Calculated properties

crystal & symmetry & case & functional & hydrogen–zirconium bond distance in the defect center [angstrom] \\
\hline
ordered Hf$_{0.5}$Zr$_{0.5}$O$_2$ & Pc, #7 & Sr–H complex ($\mathrm{Sr_{Hf}}$–$\mathrm{H_{i}}$), orthorhombic (polar), alternately stacked (001) planes of Hf and Zr, defect charge -3, C1 point symmetry & PBEsol at r2SCAN's lattice & 2.022 \\